Computed values

Q: What does PET-OMat-S (machine-learned potential) give for Cr4In (I4/m, tetragonal) (remark: not the ground state)?
A: The heat of formation is 0.3 eV/atom.

Task: estimate the DFT (PBEsol) result for Ni4CuAgPb2 (P21/m) (2 + 2 superlattice).
Answer: cell volume per atom 14 Å^3/atom

Q: What does DFT (LDA) give for HfZrN (P2/m, monoclinic) (remark: doubtful: it includes the strain energy of another functional's geometry)?
A: The heat of formation is -1.4 eV/atom.

Task: estimate the AM05 result for Cs2LaReN4 (I-4, tetragonal).
Answer: hole effective mass (harmonic mean over directions) 1.077 m_0

Q: What does DFT (PBEsol) give for B19 TiAu martensite?
A: The magnetization M is 0.3 μ_B/atom.

Q: What does SevenNet-0 (machine-learned potential) give for Zr8TeSe2S (Cm, monoclinic) (1/1 superlattice)?
A: The cell volume per atom is 22 Å^3/atom.

Q: What does DFT (PBEsol) give for SrMg2As2 (I4/mmm, tetragonal) (remark: doubtful: the gap is so narrow that the bands may be inverted)?
A: The hole effective mass (harmonic mean over directions) is 0.384 m_0.

Q: What does HSE06+BSE give for LuScH2Br4 (P-3m1, trigonal) (2/2 superlattice) (remark: doubtful)?
A: The lowest direct exciton binding energy is 0.608 eV, the EX (lowest bright state) is 3.130 eV and the refractive index at 589 nm including excitonic effects is 2.387.

Q: What does DFT (LDA) give for InGa2AsPSb (Pmm2, orthorhombic) (1/1 superlattice)?
A: The theoretical bandgap is 0.0 eV.

Task: estimate the hybrid DFT (HSE06) result for UPt4Sn (F-43m).
Answer: magnetization M 0.4 μ_B/atom

Task: estimate the DFT (PBEsol) result for MoRuCo (P6_3/mmc, hexagonal).
Answer: heat of formation 0.0 eV/atom

Q: What does MS2 give for Al2Ga2Se3STe2 (Pm) (2 + 2 superlattice) (remark: doubtful: it includes the strain energy of another functional's geometry)?
A: The heat of formation is -0.7 eV/atom.